Calculations on the 189Os Mössbauer effect in Ra₂AcOsO₆ (Fm-3m) with r2SCAN meta-GGA yield a quadrupole coupling (Os) of 0.02 mm/s, a field gradient Vzz (Os) of 0.032 ×10²¹ V/m² and a field gradient's asymmetry (Os) of 0.00. Calculations on the 189Os Mössbauer effect in TlOsHCl₆ (Cm) with r²SCAN+rVV10 yield a quadrupole coupling (Os) of 20.62 mm/s, a field gradient Vzz (Os) of 29.0 ×10²¹ V/m² and a field gradient's asymmetry (Os) of 0.75. With r2SCAN meta-GGA, we obtain for the 189Os Mössbauer spectrum of U2OsC2 (I4/mmm) a quadrupole coupling (Os) of -36.91 mm/s, a field gradient Vzz (Os) of -51.8 ×10²¹ V/m² and a field gradient's asymmetry (Os) of 0.00. Calculations on the 121Sb Mössbauer effect in Y₄SiSb₂ (I-42d) with r²SCAN+rVV10 yield a quadrupole coupling (Sb) of -3.75 mm/s, a field gradient Vzz (Sb) of 8.56 ×10²¹ V/m² and a field gradient's asymmetry (Sb) of 0.84. Calculations on the 121Sb Mössbauer effect in rhombohedral Ge₄Sb₂Te₇ with r²SCAN+rVV10 yield a quadrupole coupling (Sb) of -0.33 mm/s, a field gradient Vzz (Sb) of 0.74 ×10²¹ V/m² and a field gradient's asymmetry (Sb) of 0.00. Calculations on the 189Os Mössbauer effect in K₃Os(SO₂)(CN)₄·H₂O (P-1) with r²SCAN+rVV10 yield a quadrupole coupling (Os) of 26.32 mm/s, a field gradient Vzz (Os) of 37.0 ×10²¹ V/m² and a field gradient's asymmetry (Os) of 0.99. With r²SCAN+rVV10, we obtain for the 189Os Mössbauer effect in La₄OsRhCl₂ (P2/m) a quadrupole coupling (Os) of -14.44 mm/s, a field gradient Vzz (Os) of -20.3 ×10²¹ V/m² and a field gradient's asymmetry (Os) of 0.23. With r²SCAN+rVV10, we obtain for the 189Os Mössbauer effect in OsI₂F₆ (P-1) a quadrupole coupling (Os) of 2.84 mm/s, a field gradient Vzz (Os) of 3.99 ×10²¹ V/m² and a field gradient's asymmetry (Os) of 0.73. With r2SCAN meta-GGA, we obtain for the 189Os Mössbauer effect in BaMg₂OsH₈ (P4₂/mmc) a quadrupole coupling (Os) of -9.18 mm/s, a field gradient Vzz (Os) of -12.9 ×10²¹ V/m² and a field gradient's asymmetry (Os) of 0.00. Calculations on the 189Os Mössbauer effect in NaOsCl₅ (C2/c) with r²SCAN+rVV10 yield a quadrupole coupling (Os) of -13.47 mm/s, a field gradient Vzz (Os) of -18.9 ×10²¹ V/m² and a field gradient's asymmetry (Os) of 0.60. With r²SCAN+rVV10, we obtain for the 121Sb Mössbauer effect in Tl₃BiSb₂Te₆ (C2/m) a quadrupole coupling (Sb) of 0.31 mm/s, a field gradient Vzz (Sb) of -0.71 ×10²¹ V/m² and a field gradient's asymmetry (Sb) of 0.09. Calculations on the 189Os Mössbauer spectrum of ScOsH5 (Cmcm) with r2SCAN meta-GGA yield a quadrupole coupling (Os) of 21.63 mm/s, a field gradient Vzz (Os) of 30.4 ×10²¹ V/m² and a field gradient's asymmetry (Os) of 0.05.